Calculated properties

Compound & Space group & Method & Magnetic moment [μB per atom] \\
\hline
tetragonal Cs$_{4}$K$_{2}$CuSi$_{2}$O$_{8}$ & P4$_{2}$/mnm, tetragonal & r2SCAN & 0.06 \\
orthorhombic NaCrF$_{6}$ & Pnma, orthorhombic & r²SCAN+U & 0.12 \\
NbSiO4 & I41/amd & r2SCAN & 0.00 \\
Mg2CrN3 & Cmc21 & r2SCAN & 0.17 \\